Relaxed structures from a DFT study of these cases:
- N on O's site with added H near the interface of amorphous Al2O3 on β-Ga2O3(-201)
- N on O's site near the interface of amorphous Al2O3 on β-Ga2O3(-201)

They can include metastable forms and reference structures, such as a clean host or a free molecule. Learned potentials proposed many of the starting structures, and made any amorphous part.

A periodic cell (Al48Ga60NO161, net moment 1 μB), relaxed in HSE06:
270
Lattice="10.5862 0 0 0.3246 10.5813 0 0 0 25.3893" pbc="T T T"
Al 0.456 9.933 0.023
Ga 5.96 8.684 0.107
Ga 3.664 6.656 0.214
Ga 9.87 2.247 0.345
Ga 7.825 0.143 0.415
Ga 1.677 4.231 0.437
O 3.363 4.853 0.818
O 5.437 6.941 0.764
O 7.596 9.076 1.02
O 0.978 2.665 1.077
O 0.388 5.51 1.065
O 4.756 9.952 1.102
O 9.587 0.463 1.169
O 3.876 1.907 1.238
O 6.198 4.013 1.155
O 8.385 6.13 1.156
O 6.644 1.431 1.256
O 2.601 7.688 1.288
O 10.48 8.489 1.31
O 1.838 10.423 1.318
O 8.806 3.382 1.397
Ga 6.444 5.882 1.999
Ga 4.329 3.759 2.08
Ga 2.065 1.599 2.232
Ga 1.03 7.188 2.248
Ga 8.682 8.024 2.172
Ga 3.205 9.275 2.156
Ga 5.057 0.792 2.413
Ga 7.263 2.893 2.468
Ga 9.376 4.939 2.461
Ga 10.832 10.106 2.624
O 4.927 5.312 3.107
O 7.107 7.358 3.129
O 2.75 3.211 3.155
O 3.305 0.383 3.298
O 5.496 2.52 3.332
O 7.665 4.627 3.344
O 9.886 6.708 3.252
O 2.066 6.026 3.429
O 4.276 8.182 3.407
O 1.467 8.828 3.412
O 9.241 9.45 3.439
O 0.613 1.074 3.481
O 6.449 10.256 3.501
O 8.325 1.766 3.585
O 10.514 3.925 3.565
Ga 3.777 6.492 3.952
Ga 5.977 8.536 3.982
Ga 1.65 4.355 4.07
Ga 7.788 0.107 4.153
Ga 10.002 2.263 4.152
Ga 9.755 6.858 5.122
Ga 3.18 0.502 5.159
Ga 5.371 2.623 5.194
Ga 7.568 4.721 5.187
Ga 1.364 8.944 5.253
O 4.886 0.933 5.708
O 7.067 3.055 5.741
O 9.255 5.193 5.722
O 0.843 7.263 5.736
O 3.057 9.409 5.735
O 1.492 4.476 5.936
O 6.388 5.894 5.914
O 3.668 6.586 5.862
O 8.598 8.025 5.94
O 5.864 8.665 5.872
O 7.698 0.281 5.981
O 2.056 1.69 5.983
O 9.875 2.388 5.999
O 4.215 3.809 5.95
O 10.781 10.147 6.005
Ga 7.029 7.404 6.847
Ga 4.829 5.353 6.94
Ga 4.089 8.337 6.936
Ga 0.491 1.123 7.003
Ga 8.103 2.015 7.015
Ga 2.668 3.234 6.981
Ga 10.282 4.133 6.992
Ga 1.886 6.222 6.963
Ga 9.225 9.567 7.008
Ga 6.232 10.471 6.978
O 9.328 0.808 8.024
O 6.533 1.455 7.997
O 0.917 2.904 8.003
O 8.708 3.591 7.995
O 3.101 5.022 7.99
O 0.326 5.659 7.996
O 5.303 7.132 7.959
O 2.53 7.765 7.953
N 7.517 9.387 8.043
O 4.67 9.889 7.952
O 1.534 0.056 8.233
O 3.722 2.185 8.219
O 5.884 4.321 8.213
O 8.06 6.458 8.204
O 10.303 8.505 8.225
Ga 3.229 0.504 8.773
Ga 5.4 2.647 8.803
Ga 7.564 4.779 8.8
Ga 9.767 6.854 8.797
Ga 1.398 8.948 8.789
Ga 5.201 7.269 9.836
Ga 9.218 0.917 9.881
Ga 0.809 3.047 9.865
Ga 3 5.159 9.864
Ga 7.379 9.388 9.928
O 0.329 1.364 10.421
O 2.509 3.477 10.406
O 4.693 5.602 10.421
O 6.88 7.694 10.443
O 9.079 9.829 10.48
O 3.136 0.64 10.634
O 8.052 2.114 10.649
O 10.233 4.238 10.64
O 4.033 8.443 10.625
O 1.282 9.088 10.648
O 5.877 0.006 10.669
O 5.306 2.781 10.663
O 7.485 4.898 10.668
O 1.846 6.341 10.673
O 9.677 6.987 10.664
Ga 1.372 0.287 11.641
Ga 4.653 9.992 11.644
Ga 6.494 1.545 11.675
Ga 3.545 2.421 11.675
Ga 8.679 3.661 11.658
Ga 5.709 4.542 11.709
Ga 0.271 5.769 11.686
Ga 7.906 6.637 11.723
Ga 2.48 7.876 11.665
Ga 10.111 8.742 11.694
O 1.995 1.825 12.64
O 4.735 1.194 12.735
O 6.936 3.308 12.742
O 4.133 3.981 12.657
O 6.333 6.075 12.704
O 8.537 8.184 12.674
O 2.896 9.617 12.677
O 10.736 10.296 12.654
O 9.723 2.588 12.842
O 9.127 5.421 12.776
O 0.693 7.54 12.794
O 7.534 0.46 12.864
O 1.306 4.688 12.861
O 5.695 8.921 12.852
O 3.476 6.854 12.958
Ga 9.236 0.908 13.359
Ga 0.83 3.011 13.397
Ga 7.379 9.362 13.427
Ga 2.972 5.162 13.463
Ga 5.175 7.279 13.471
Al 2.802 9.739 14.446
Al 4.675 1.218 14.535
Al 6.894 3.387 14.542
Al 9.149 5.499 14.601
Al 0.567 7.65 14.609
O 6.304 1.768 15.009
O 4.457 10.16 14.95
O 8.552 3.881 15.078
O 0.196 5.981 15.121
O 1.308 0.25 15.155
O 9.098 0.989 15.196
O 0.745 2.914 15.224
O 5.675 4.535 15.217
O 2.168 8.245 15.165
O 2.885 5.048 15.269
O 8.025 6.68 15.321
O 5.352 7.378 15.315
O 7.276 9.497 15.266
O 3.534 2.315 15.373
O 9.994 8.763 15.409
Al 6.446 6.075 15.923
Al 1.862 1.718 16.017
Al 7.318 0.682 16.12
Al 4.068 3.905 16.111
Al 9.651 2.735 16.214
Al 5.574 9.059 16.17
Al 10.509 10.363 16.18
Al 8.466 8.303 16.434
Al 1.37 5.165 16.452
Al 2.342 8.321 16.969
O 5.648 0.13 17.064
O 0.118 1.38 17.129
O 7.98 2.265 17.067
O 10.494 4.178 17.187
O 8.726 10.213 17.243
O 1.507 6.794 17.348
O 6.757 8.084 17.343
O 3.954 9.051 17.259
O 2.665 4.192 17.437
O 6.933 5.254 17.396
O 1.044 9.466 17.457
O 2.61 1.036 17.552
O 5.1 3.527 17.675
O 9.313 7.198 17.71
Al 4.097 0.14 17.915
Al 6.979 3.409 18.087
Al 1.083 0.433 18.289
Al 8.209 5.951 18.362
Al 3.818 4.121 18.735
Al 0.33 7.421 18.693
Al 7.79 0.538 18.822
Al 10.218 4.109 18.916
O 8.467 4.262 18.977
Al 6.629 8.272 19.114
O 6.625 1.919 19.167
O 10.702 5.748 19.558
O 2.107 7.91 19.627
O 4.367 0.444 19.665
O 4.171 5.565 19.674
O 7.479 6.806 19.722
O 4.924 8.342 19.713
O 7.545 9.632 19.708
O 9.134 0.685 19.899
O 0.455 2.877 19.863
O 10.305 8.586 19.923
O 1.159 0.179 19.958
O 3.481 2.941 20.004
Al 3.609 7.18 20.122
Al 5.214 2.066 20.278
Al 1.931 3.067 20.82
Al 1.23 9.109 20.842
Al 4.411 9.714 20.793
Al 10.518 1.275 20.905
Al 9.058 9.604 20.864
O 5.803 3.718 20.976
Al 5.023 5.298 21.347
Al 0.319 5.816 21.306
Al 7.982 6.492 21.393
O 1.658 4.656 21.671
O 9.232 5.233 21.835
O 4.089 6.864 21.805
O 2.912 9.427 21.764
O 8.646 8.026 21.918
O 10.596 10.239 21.92
O 5.403 1.472 21.973
O 1.561 1.826 21.957
O 0.902 7.314 22.002
O 6.404 6.239 22.075
O 5.536 9.32 22.083
O 9.486 2.204 22.242
O 8.14 10.532 22.329
Al 6.155 0.066 22.748
Al 5.6 3.132 22.762
O 4.282 4.407 22.77
Al 5.48 7.646 22.82
Al 8.882 3.731 22.899
Al 9.258 0.64 23.214
Al 2.64 4.757 23.169
O 7.185 3.691 23.492
Al 3.1 9.41 23.553
Al 1.727 1.718 23.677
Al 0.974 7.369 23.731
Al 8.621 8.298 23.662
O 6.913 7.97 23.981
O 3.045 0.531 24.101
O 2.047 3.407 24.149
O 2.192 6.132 24.213
O 9.86 7.043 24.236
O 4.264 8.162 24.184
O 1.524 8.948 24.261
O 0.231 1.024 24.36
O 5.265 2.413 24.407
O 9.741 4.15 24.404
O 9.413 9.723 24.402
O 6.184 10.495 24.5
O 8.254 1.663 24.678
Al 4.482 0.969 25.143
Al 6.814 2.87 25.144
Al 9.577 5.658 25.289

A periodic cell (Al48Ga60NO161, charge -1), relaxed in HSE06:
270
Lattice="10.5862 0 0 0.3246 10.5813 0 0 0 25.3893" pbc="T T T"
Al 0.455 9.938 0.026
Ga 5.958 8.693 0.108
Ga 3.661 6.659 0.225
Ga 7.825 0.157 0.421
Ga 9.867 2.256 0.351
Ga 1.678 4.234 0.448
O 3.366 4.856 0.811
O 5.436 6.945 0.751
O 0.396 5.518 1.049
O 7.603 9.082 0.998
O 0.98 2.664 1.068
O 8.385 6.138 1.147
O 4.755 9.965 1.093
O 9.589 0.475 1.16
O 6.644 1.449 1.247
O 3.878 1.915 1.243
O 6.19 4.025 1.162
O 2.592 7.704 1.273
O 10.483 8.502 1.296
O 1.841 10.433 1.317
O 8.789 3.401 1.38
Ga 6.437 5.897 2.009
Ga 4.329 3.768 2.092
Ga 2.067 1.606 2.243
Ga 1.027 7.203 2.249
Ga 8.678 8.04 2.177
Ga 3.204 9.283 2.165
Ga 5.055 0.802 2.428
Ga 7.256 2.916 2.485
Ga 9.361 4.958 2.469
Ga 10.835 10.12 2.625
O 2.744 3.226 3.145
O 4.92 5.326 3.107
O 7.095 7.377 3.108
O 9.89 6.721 3.237
O 3.31 0.392 3.307
O 5.497 2.527 3.343
O 7.657 4.654 3.357
O 2.067 6.031 3.407
O 4.275 8.182 3.38
O 1.462 8.838 3.411
O 9.235 9.476 3.408
O 0.609 1.091 3.473
O 10.517 3.93 3.536
O 6.455 10.253 3.483
O 8.329 1.777 3.561
Ga 3.769 6.504 3.961
Ga 5.969 8.537 4.007
Ga 1.643 4.369 4.066
Ga 7.785 0.12 4.152
Ga 9.996 2.278 4.152
Ga 9.763 6.871 5.124
Ga 3.215 0.501 5.184
Ga 5.396 2.627 5.221
Ga 7.561 4.792 5.22
Ga 1.352 8.955 5.265
O 4.916 0.937 5.732
O 7.088 3.1 5.735
O 9.286 5.188 5.699
O 0.865 7.256 5.715
O 3.047 9.416 5.734
O 1.504 4.474 5.926
O 3.659 6.58 5.854
O 8.613 8.046 5.868
O 5.794 8.669 5.85
O 7.715 0.337 5.96
O 2.074 1.692 5.988
O 9.892 2.398 5.991
O 4.245 3.826 5.967
O 6.429 5.977 5.982
O 10.769 10.149 6.013
Ga 4.106 8.352 6.93
Ga 0.488 1.121 6.994
Ga 8.109 2.025 7.006
Ga 2.683 3.247 6.976
Ga 10.291 4.14 6.991
Ga 4.866 5.394 6.952
Ga 1.905 6.23 6.957
Ga 7.072 7.554 6.989
Ga 9.166 9.57 7.024
Ga 6.285 10.467 7.048
O 2.525 7.78 7.94
N 7.463 9.226 7.943
O 9.335 0.817 8.02
O 6.539 1.5 7.999
O 0.924 2.905 8.001
O 8.732 3.575 8.002
O 3.101 5.018 7.993
O 0.354 5.655 7.996
O 5.237 7.107 7.989
O 4.662 9.904 7.963
O 1.525 0.068 8.242
O 3.713 2.201 8.233
O 5.889 4.338 8.238
O 8.109 6.396 8.218
O 10.299 8.5 8.222
Ga 3.223 0.514 8.766
Ga 5.395 2.665 8.798
Ga 7.583 4.757 8.806
Ga 9.784 6.844 8.796
Ga 1.39 8.953 8.773
Ga 5.192 7.239 9.846
Ga 7.371 9.338 9.79
Ga 9.208 0.891 9.867
Ga 0.8 3.032 9.857
Ga 2.993 5.141 9.859
O 0.314 1.355 10.432
O 2.495 3.465 10.424
O 4.676 5.579 10.456
O 6.864 7.674 10.465
O 9.047 9.806 10.458
O 3.135 0.628 10.635
O 10.23 4.221 10.649
O 4.024 8.418 10.639
O 1.275 9.08 10.642
O 6.217 10.539 10.644
O 8.057 2.092 10.658
O 5.304 2.76 10.668
O 7.482 4.875 10.682
O 1.844 6.323 10.682
O 9.682 6.976 10.671
Ga 1.367 0.268 11.633
Ga 6.494 1.5 11.638
Ga 4.665 9.966 11.615
Ga 3.544 2.399 11.67
Ga 8.673 3.643 11.661
Ga 5.709 4.517 11.716
Ga 0.266 5.755 11.686
Ga 7.896 6.625 11.716
Ga 2.469 7.864 11.665
Ga 10.091 8.73 11.669
O 1.995 1.801 12.65
O 10.722 10.278 12.646
O 4.74 1.168 12.726
O 6.937 3.292 12.748
O 4.133 3.949 12.676
O 6.333 6.051 12.726
O 8.541 8.16 12.688
O 2.887 9.603 12.675
O 9.126 5.408 12.784
O 0.693 7.532 12.793
O 7.522 0.45 12.871
O 9.715 2.579 12.856
O 1.298 4.676 12.872
O 5.68 8.91 12.865
O 3.466 6.841 12.97
Ga 9.227 0.894 13.349
Ga 0.828 2.993 13.391
Ga 7.374 9.345 13.407
Ga 2.971 5.143 13.457
Ga 5.169 7.261 13.466
Al 2.8 9.728 14.437
Al 4.676 1.207 14.521
Al 6.893 3.374 14.537
Al 9.148 5.488 14.599
Al 0.565 7.641 14.598
O 6.3 1.758 15.018
O 4.451 10.155 14.958
O 8.547 3.871 15.092
O 0.194 5.976 15.126
O 1.304 0.234 15.158
O 9.094 0.979 15.193
O 0.744 2.899 15.223
O 5.674 4.52 15.224
O 2.165 8.236 15.164
O 2.883 5.035 15.269
O 8.027 6.667 15.331
O 5.35 7.366 15.318
O 7.274 9.485 15.259
O 3.535 2.301 15.373
O 9.995 8.752 15.409
Al 6.444 6.062 15.918
Al 1.863 1.704 16.01
Al 7.319 0.663 16.109
Al 4.066 3.893 16.108
Al 9.653 2.723 16.212
Al 5.575 9.049 16.163
Al 10.507 10.353 16.175
Al 1.372 5.16 16.448
Al 8.464 8.294 16.426
Al 2.342 8.314 16.962
O 5.652 0.117 17.069
O 0.115 1.368 17.128
O 7.984 2.245 17.082
O 10.499 4.168 17.187
O 8.728 10.201 17.236
O 6.76 8.08 17.343
O 3.953 9.041 17.26
O 2.666 4.189 17.44
O 6.926 5.25 17.401
O 1.512 6.787 17.352
O 2.608 1.026 17.55
O 1.041 9.453 17.461
O 5.099 3.518 17.678
O 9.314 7.194 17.711
Al 4.098 0.131 17.911
Al 6.979 3.405 18.086
Al 1.081 0.422 18.286
Al 8.204 5.953 18.36
Al 3.82 4.122 18.735
Al 0.331 7.426 18.69
Al 7.796 0.549 18.807
Al 10.22 4.113 18.914
O 8.469 4.264 18.973
Al 6.633 8.28 19.11
O 6.625 1.922 19.173
O 10.705 5.751 19.559
O 2.108 7.912 19.63
O 4.366 0.447 19.661
O 4.174 5.568 19.671
O 7.48 6.813 19.722
O 4.926 8.347 19.709
O 7.55 9.641 19.7
O 9.139 0.693 19.887
O 0.458 2.883 19.864
O 10.305 8.59 19.922
O 1.162 0.181 19.956
O 3.481 2.946 20.008
Al 3.613 7.184 20.118
Al 5.214 2.071 20.28
Al 1.931 3.074 20.824
Al 1.23 9.111 20.846
Al 4.412 9.718 20.791
Al 10.519 1.28 20.903
Al 9.057 9.614 20.862
O 5.804 3.722 20.978
Al 5.025 5.303 21.348
Al 0.319 5.824 21.307
Al 7.983 6.503 21.395
O 1.659 4.664 21.672
O 9.231 5.24 21.831
O 4.093 6.87 21.799
O 2.915 9.435 21.764
O 8.645 8.037 21.919
O 10.596 10.246 21.913
O 5.399 1.478 21.974
O 1.562 1.832 21.958
O 0.9 7.323 22.002
O 6.405 6.245 22.074
O 5.546 9.326 22.072
O 9.485 2.212 22.234
O 8.141 10.549 22.318
Al 6.158 0.073 22.746
Al 5.601 3.136 22.77
O 4.282 4.413 22.768
Al 5.481 7.656 22.82
Al 8.88 3.736 22.899
Al 9.258 0.648 23.215
Al 2.641 4.764 23.174
O 7.185 3.698 23.496
Al 3.101 9.422 23.555
Al 1.727 1.727 23.682
Al 0.975 7.377 23.733
Al 8.623 8.301 23.668
O 6.913 7.977 23.975
O 3.047 0.543 24.1
O 2.047 3.416 24.148
O 2.2 6.147 24.204
O 9.861 7.045 24.231
O 4.267 8.178 24.174
O 1.524 8.96 24.254
O 0.231 1.03 24.352
O 5.267 2.419 24.41
O 9.745 4.157 24.394
O 9.417 9.73 24.391
O 6.184 10.502 24.493
O 8.255 1.668 24.669
Al 4.486 0.972 25.155
Al 6.815 2.875 25.161
Al 9.58 5.66 25.29

A periodic cell (Al48Ga60NO161, charge +2, net moment 1 μB), relaxed in HSE06:
270
Lattice="10.5862 0 0 0.3246 10.5813 0 0 0 25.3893" pbc="T T T"
Al 0.438 9.938 0.012
Ga 5.947 8.682 0.121
Ga 3.657 6.66 0.209
Ga 9.858 2.251 0.331
Ga 7.804 0.143 0.406
Ga 1.676 4.228 0.443
O 3.36 4.857 0.808
O 5.424 6.946 0.776
O 7.594 9.07 1.017
O 0.97 2.658 1.059
O 0.383 5.499 1.075
O 4.75 9.954 1.095
O 9.57 0.461 1.153
O 3.869 1.911 1.228
O 6.199 4.02 1.15
O 8.38 6.122 1.166
O 6.642 1.436 1.253
O 2.591 7.688 1.277
O 10.469 8.487 1.307
O 1.823 10.425 1.298
O 8.809 3.376 1.408
Ga 6.442 5.882 1.997
Ga 4.327 3.766 2.067
Ga 3.193 9.275 2.138
Ga 2.057 1.602 2.212
Ga 1.028 7.18 2.236
Ga 8.682 8.018 2.17
Ga 5.049 0.801 2.4
Ga 7.264 2.895 2.466
Ga 9.375 4.935 2.477
Ga 10.829 10.107 2.609
O 2.747 3.213 3.146
O 4.929 5.31 3.11
O 7.109 7.359 3.137
O 3.292 0.386 3.271
O 5.495 2.535 3.311
O 9.887 6.71 3.26
O 7.666 4.621 3.357
O 2.062 6.032 3.438
O 4.268 8.186 3.408
O 1.482 8.83 3.386
O 9.248 9.444 3.45
O 0.61 1.075 3.466
O 6.436 10.264 3.5
O 8.31 1.761 3.612
O 10.511 3.924 3.583
Ga 3.779 6.49 3.946
Ga 5.969 8.538 3.968
Ga 7.778 0.095 4.132
Ga 1.652 4.355 4.07
Ga 10.001 2.256 4.15
Ga 3.155 0.542 5.114
Ga 9.774 6.865 5.123
Ga 5.365 2.688 5.156
Ga 7.576 4.728 5.197
Ga 1.436 8.935 5.215
O 4.863 0.994 5.643
O 7.068 3.053 5.749
O 9.258 5.211 5.738
O 0.851 7.295 5.748
O 3.1 9.444 5.736
O 4.217 3.852 5.939
O 1.492 4.495 5.942
O 6.404 5.916 5.922
O 3.679 6.615 5.866
O 5.896 8.71 5.875
O 10.872 10.189 5.937
O 7.681 0.176 6.007
O 2.063 1.737 5.959
O 9.863 2.378 6.005
O 8.636 8.048 5.984
Ga 6.186 10.539 6.837
Ga 7.044 7.419 6.863
Ga 4.101 8.341 6.933
Ga 9.37 9.596 6.866
Ga 0.534 1.161 6.992
Ga 8.114 2.029 7.027
Ga 2.686 3.261 6.981
Ga 10.293 4.151 6.996
Ga 4.844 5.37 6.95
Ga 1.898 6.236 6.963
O 2.522 7.797 7.944
O 4.754 9.9 7.942
O 9.31 0.747 7.989
O 6.536 1.404 7.967
O 0.921 2.908 7.998
O 8.722 3.584 8.009
O 3.111 5.033 7.99
O 0.333 5.686 7.996
O 5.303 7.139 7.967
O 1.569 0.063 8.207
O 3.746 2.177 8.193
O 5.904 4.304 8.203
O 8.064 6.458 8.217
O 10.251 8.56 8.219
N 7.342 9.191 8.208
Ga 3.263 0.502 8.773
Ga 5.42 2.631 8.797
Ga 7.574 4.777 8.813
Ga 9.769 6.87 8.799
Ga 1.386 8.972 8.784
Ga 5.194 7.259 9.848
Ga 9.212 0.904 9.859
Ga 0.81 3.038 9.865
Ga 3.005 5.151 9.867
Ga 7.368 9.366 10.133
O 0.323 1.348 10.391
O 2.514 3.465 10.389
O 4.7 5.588 10.418
O 6.871 7.65 10.492
O 9.094 9.812 10.469
O 3.137 0.636 10.627
O 8.05 2.097 10.633
O 10.238 4.232 10.636
O 4.038 8.45 10.623
O 1.288 9.088 10.64
O 5.856 0.021 10.699
O 5.312 2.773 10.655
O 7.493 4.884 10.679
O 1.856 6.338 10.669
O 9.692 6.991 10.663
Ga 1.371 0.287 11.633
Ga 8.688 3.644 11.647
Ga 6.491 1.562 11.697
Ga 3.543 2.423 11.669
Ga 5.711 4.537 11.714
Ga 0.283 5.761 11.679
Ga 2.49 7.869 11.662
Ga 10.132 8.726 11.704
Ga 4.634 9.996 11.673
Ga 7.917 6.605 11.759
O 1.989 1.824 12.624
O 10.744 10.29 12.647
O 4.729 1.198 12.739
O 6.943 3.291 12.744
O 4.136 3.974 12.652
O 6.34 6.051 12.732
O 8.533 8.191 12.658
O 2.909 9.621 12.685
O 9.726 2.581 12.835
O 9.143 5.417 12.784
O 0.711 7.537 12.795
O 7.538 0.446 12.857
O 1.315 4.685 12.857
O 5.698 8.916 12.862
O 3.487 6.85 12.953
Ga 9.242 0.901 13.344
Ga 0.831 3.011 13.393
Ga 7.38 9.354 13.445
Ga 2.98 5.158 13.464
Ga 5.182 7.268 13.479
Al 4.688 1.231 14.531
Al 6.908 3.385 14.546
Al 2.837 9.739 14.457
Al 9.17 5.492 14.611
Al 0.598 7.641 14.61
O 6.32 1.758 15.01
O 4.492 10.177 14.989
O 8.567 3.872 15.089
O 0.218 5.977 15.127
O 1.334 0.251 15.158
O 9.112 0.97 15.186
O 0.754 2.913 15.22
O 5.689 4.527 15.225
O 2.199 8.243 15.167
O 2.903 5.054 15.271
O 8.045 6.678 15.325
O 5.372 7.378 15.323
O 7.291 9.5 15.279
O 3.55 2.323 15.369
O 10.02 8.754 15.406
Al 6.463 6.069 15.925
Al 1.888 1.732 16.005
Al 7.381 0.678 16.067
Al 4.084 3.91 16.112
Al 9.672 2.74 16.225
Al 5.607 9.046 16.189
Al 10.555 10.354 16.155
Al 8.495 8.285 16.434
Al 1.389 5.166 16.455
Al 2.372 8.312 16.967
O 0.134 1.377 17.121
O 7.981 2.238 17.075
O 5.744 0.116 17.169
O 10.509 4.174 17.196
O 8.752 10.191 17.241
O 3.984 9.056 17.268
O 2.679 4.182 17.431
O 6.946 5.247 17.399
O 1.528 6.793 17.36
O 6.775 8.069 17.353
O 2.645 1.042 17.547
O 1.077 9.464 17.453
O 5.115 3.513 17.692
O 9.326 7.192 17.713
Al 4.129 0.141 17.922
Al 6.991 3.407 18.092
Al 1.124 0.438 18.252
Al 8.218 5.947 18.368
Al 7.619 0.471 18.693
Al 3.824 4.12 18.735
Al 0.331 7.43 18.691
Al 10.224 4.12 18.923
O 8.473 4.254 18.982
Al 6.611 8.244 19.12
O 6.638 1.911 19.207
O 10.689 5.766 19.568
O 2.07 7.93 19.64
O 4.356 0.445 19.676
O 4.147 5.571 19.674
O 7.483 6.798 19.733
O 4.909 8.337 19.719
O 7.55 9.613 19.713
O 9.079 0.825 19.816
O 1.017 0.208 19.925
O 0.455 2.902 19.894
O 10.253 8.62 19.915
O 3.474 2.945 20.009
Al 3.578 7.183 20.125
Al 5.197 2.078 20.294
Al 1.939 3.104 20.835
Al 4.396 9.711 20.798
Al 1.185 9.104 20.854
Al 8.988 9.496 20.941
Al 10.568 1.332 20.97
O 5.789 3.726 20.976
Al 4.994 5.301 21.346
Al 0.3 5.824 21.316
Al 7.952 6.459 21.408
O 1.648 4.679 21.684
O 2.873 9.459 21.746
O 9.218 5.225 21.845
O 4.055 6.872 21.807
O 10.532 10.262 21.88
O 5.376 1.48 21.982
O 1.552 1.838 21.958
O 0.856 7.343 22.001
O 8.611 7.994 21.962
O 6.37 6.239 22.078
O 5.511 9.32 22.093
O 9.444 2.199 22.204
O 8.107 10.552 22.274
Al 6.129 0.073 22.749
Al 5.582 3.141 22.767
O 4.263 4.41 22.768
Al 5.45 7.643 22.83
Al 8.86 3.729 22.9
Al 9.213 0.638 23.212
Al 2.63 4.769 23.183
O 7.17 3.697 23.492
Al 3.079 9.412 23.545
Al 1.721 1.722 23.691
Al 0.953 7.37 23.737
Al 8.595 8.248 23.721
O 6.882 7.954 23.995
O 3.034 0.531 24.095
O 2.037 3.41 24.147
O 2.17 6.141 24.214
O 4.237 8.162 24.183
O 1.497 8.957 24.244
O 0.206 1.023 24.332
O 9.847 7.015 24.253
O 5.251 2.416 24.406
O 9.73 4.12 24.407
O 9.382 9.714 24.377
O 6.188 10.498 24.501
O 8.237 1.658 24.655
Al 4.472 0.969 25.137
Al 6.797 2.873 25.143
Al 9.569 5.626 25.305
